DFT-r2SCAN run on Al₃NiCa [Pnma] finished: small-sphere absorption in water over the 400–700 nm range = 14 μm²/μm³, small-sphere absorption in water over the 700–1350 nm range = 6.0 μm²/μm³
DFT-r2SCAN run on Sc₃BSb [Pm3̄m] finished: small-sphere absorption in water over the 400–700 nm range = 12 μm²/μm³, small-sphere absorption in water over the 700–1350 nm range = 4.9 μm²/μm³
DFT-r2SCAN run on ZnZr₆Mg [Pm3̄] finished: small-sphere absorption in water over the 400–700 nm range = 15 μm²/μm³, small-sphere absorption in water over the 700–1350 nm range = 3.6 μm²/μm³
DFT-r2SCAN run on Ga₅PdSc [P4/mmm] finished: small-sphere absorption in water over the 400–700 nm range = 13 μm²/μm³, small-sphere absorption in water over the 700–1350 nm range = 4.5 μm²/μm³